Computed values

| Formula | Space group | System | Functional | Remark | Surface energy σ [J/m²] |
|---|---|---|---|---|---|
| ScAlGe | P4/nmm, no. 129 | (100) surface plane, film 7.7 angstroms in thickness | PET-MAD-S 1.6 (machine-learned potential) | - | 1.25 |
| tetrataenite (FeNi) | - | (110) surface plane, film 7.0 angstroms in thickness | PBEsol | - | 2.76 |
| SrRh2SiGe | P4/nmm | (110) surface, 4.2 Å film | r2SCAN | - | 1.12 |
| FeSb2O6 | P42/mnm | (100) surface, 9.4 Å film | r2SCAN | - | 1.28 |
| VOF | Pnma | (100) surface, 10.5 Å film | LDA | doubtful: it includes the strain energy of another functional's geometry | 1.06 |
| BaSrPdGa | R3m | (11-20) surface, 8.9 Å film | r2SCAN | - | 0.56 |
| LaAuSn | P6$_3$mc, no. 186 | (11$\bar{2}$0) surface plane, film 4.8 angstroms in thickness | r2SCAN | doubtful: it includes the strain energy of another functional's geometry | 1.07 |
| Y$_4$Ge$_2$N | I4/mmm, no. 139 | (001) surface plane, film 15.1 angstroms in thickness | r2SCAN+rVV10 | - | 1.01 |
| Cu$_2$Si | P$\bar{6}$2m, no. 189 | (10$\bar{1}$0) surface plane, film 21.9 angstroms in thickness | PET-MAD-S 1.6 (machine-learned potential) | - | 1.24 |
| In3AsSb2 | C2/m | (010) surface, 8.9 Å film | HSE06 | doubtful: it includes the strain energy of another functional's geometry | 0.34 |
| SrZn | Pnma, no. 62 | (001) surface plane, film 15.5 angstroms in thickness | PBEsol | - | 0.58 |
| Mg$_2$YGa$_4$ | C2/c, no. 15 | (001) surface plane, film 8.6 angstroms in thickness | PBEsol | - | 1.01 |
| HfCrP | P$\bar{6}$2m, no. 189 | (10$\bar{1}$0) surface plane, film 11.4 angstroms in thickness | PET-OMat-S (machine-learned potential) | - | 2.17 |
| Sc$_2$O | I4$_1$/amd, no. 141 | (101) surface plane, film 11.9 angstroms in thickness | PBEsol | - | 1.68 |
| NaCuBrI | P3m1 | (11-20) surface, 4.3 Å film | r2SCAN | - | 0.14 |
| wurtzite BP | P63mc | (10-10) surface, 8.3 Å film | r2SCAN+D4 | doubtful: it includes the strain energy of another functional's geometry | 1.78 |
| In5PAs4 | I4/mmm | (100) surface, 6.0 Å film | HSE06 | doubtful: it includes the strain energy of another functional's geometry | 0.70 |
| Fe2Co2Al7 | C2/m | (010) surface, 7.4 Å film | HSE06 | doubtful: it includes the strain energy of another functional's geometry | 1.90 |
| SrCuSb | P6$_3$/mmc, no. 194 | (11$\bar{2}$0) surface plane, film 4.5 angstroms in thickness | HSE06 | doubtful: it includes the strain energy of another functional's geometry | 0.73 |
| Ca$_5$Mg$_4$Y | P4/mmm, no. 123 | (101) surface plane, film 11.4 angstroms in thickness | HSE12s | doubtful: it includes the strain energy of another functional's geometry | 0.65 |
| PdAuIn$_4$ | P4/mmm, no. 123 | (101) surface plane, film 11.1 angstroms in thickness | r2SCAN+D3(BJ)-ATM | - | 0.94 |
| CaPdAuAg | I$\bar{4}$m2, no. 119 | (100) surface plane, film 8.3 angstroms in thickness | r2SCAN | - | 0.92 |
| Hf$_3$IrAl$_3$Si$_2$ | P$\bar{6}$2m, no. 189 | (10$\bar{1}$0) surface plane, film 22.7 angstroms in thickness | HSE06 | doubtful: it includes the strain energy of another functional's geometry | 1.53 |
| Ca$_2$AuGe$_2$ | C2/m, no. 12 | (010) surface plane, film 6.6 angstroms in thickness | r2SCAN | - | 1.12 |
| Ti$_2$V$_3$C$_4$ | C2/m, no. 12 | (001) surface plane, film 12.7 angstroms in thickness | vdW-DF3-opt1 | doubtful: it includes the strain energy of another functional's geometry | 2.55 |
| LaCoN$_3$ | P$\bar{1}$, no. 2 | (100) surface plane, film 8.1 angstroms in thickness | r2SCAN | - | 0.66 |
| YRhSb | F$\bar{4}$3m, no. 216 | (110) surface plane, film 11.4 angstroms in thickness | N12 | - | 1.08 |
| MgLa3Al2 | P4/mmm | (110) surface, 7.9 Å film | WC | doubtful: it includes the strain energy of another functional's geometry | 1.00 |
| Mg$_4$Sn$_3$ | Immm, no. 71 | (100) surface plane, film 4.9 angstroms in thickness | HSE06 | doubtful: it includes the strain energy of another functional's geometry | 0.64 |
| Ir$_2$NiO$_6$ | P4$_2$/mnm, no. 136 | (001) surface plane, film 13.9 angstroms in thickness | r2SCAN | doubtful | 2.62 |
| Y3Au2Ga | P4/mmm | (110) surface, 7.5 Å film | HSE06 | doubtful: it includes the strain energy of another functional's geometry | 1.10 |
| LaPtGeSi | P2$_1$/m, no. 11 | (010) surface plane, film 13.0 angstroms in thickness | PBEsol | - | 1.27 |